Calculated properties

* GaAlSTeSe (space group P1, no. 1), -1.5% biaxial strain in the (100) plane: PBEsol strong-absorption edge at α = 10 × 10⁴ cm⁻¹ 2.401 eV, power reflection coefficient at 589 nm 30.99 %, real refractive index (589 nm) 3.505, k (589 nm) 0.138, real refractive index (193 nm) 1.645, k (193 nm) 2.356